At the PBEsol level, Fe6CoNi in P-6m2 shows a formation energy of 0.03 eV per atom. At the OFR2 level, Mg2SnGe2O8 in C2/m (remark: doubtful: it includes the strain energy of another functional's geometry) shows a formation energy of -2.02 eV per atom. At the HSE06+D3(BJ) level, Au2TeBr6 in R-3, no. 148 shows a formation energy of -0.34 eV per atom. At the LDA level, Gd2S3-type Sc2O3 in Pnma (remark: doubtful: it includes the strain energy of another functional's geometry) shows a formation energy of -3.97 eV per atom. In experiments on Sc2O3 (cubic, Ia-3), the formation enthalpy is -1909 kJ/mol. At the PBEsol level, BaZnBiSb in I4/mmm, no. 139 shows a formation energy of -0.60 eV per atom. According to r2SCAN, Ta2CoAl4 in Cm has a formation energy of -0.22 eV per atom. According to r2SCAN, Ag2CdSiSe2Te2 in Fmm2, no. 42 has a formation energy of -0.31 eV per atom. At the LAK level, MgLa2O4 in Cmce, no. 64 (remark: doubtful: it includes the strain energy of another functional's geometry) shows a formation energy of -3.54 eV per atom.